{"formula": "triclinic Bi12RhTa2TcO28 (011)", "sg": "P1, No. 1", "xc": "DFT-r2SCAN", "remark": "may be polar", "γ_surf [J m⁻²]": 0.7}
{"formula": "monoclinic Sr4AgTa3O12 (001)", "sg": "P21/c, No. 14", "xc": "DFT-r2SCAN", "remark": "perhaps lowered by a distortion", "γ_surf [J m⁻²]": 0.7}
{"formula": "HfAl4C4", "sg": "P-3m1", "case": "(0001) surface", "xc": "DFT-r2SCAN", "γ_surf [J m⁻²]": 1.2}
{"formula": "orthorhombic BaBi2S4 (011)", "sg": "Pnma, No. 62", "xc": "DFT-r2SCAN", "γ_surf [J m⁻²]": 0.4}
{"formula": "BaLa3Sb3", "sg": "R3c", "case": "(02-21) surface", "xc": "DFT-r2SCAN", "γ_surf [J m⁻²]": 0.7}
{"formula": "HfTi2B6", "sg": "R-3m", "case": "(01-12) surface", "xc": "DFT-r2SCAN", "γ_surf [J m⁻²]": 3.2}
{"formula": "SrLa4NiS4", "sg": "Cmcm", "case": "(010) surface, no spin", "xc": "DFT-r2SCAN", "γ_surf [J m⁻²]": 0.4}
{"formula": "Ti5Nb3SnO", "sg": "C2221", "case": "(001) surface", "xc": "DFT-PBEsol", "γ_surf [J m⁻²]": 2.0}
{"formula": "orthorhombic PdPtSb2Se2 (001)", "sg": "Pca21, No. 29", "xc": "r2SCAN+rVV10", "γ_surf [J m⁻²]": 0.6}
{"formula": "tetragonal TiVGe (110)", "sg": "P4/nmm, No. 129", "xc": "DFT-r2SCAN", "γ_surf [J m⁻²]": 2.1}
{"formula": "rhombohedral PbNi2V2O8 (lead nickel vanadate)", "sg": "R-3, No. 148", "case": "(0001)-oriented surface", "xc": "r2SCAN+U", "γ_surf [J m⁻²]": 0.3}
{"formula": "cubic CaAl2O4 (monocalcium aluminate)", "sg": "Fd-3m, No. 227", "case": "(311)-oriented surface", "xc": "DFT-r2SCAN", "remark": "perhaps lowered by a distortion", "γ_surf [J m⁻²]": 1.0}